Calculated properties

compound  functional  E_TS − E_IS, with the adsorbed reactant as initial state [eV]
CH3C(O)2CHC(C)O* dissociation into CH3C(O)2CHCO* and C* on Ir(100)  RPBE//rev-vdW-DF2  1.02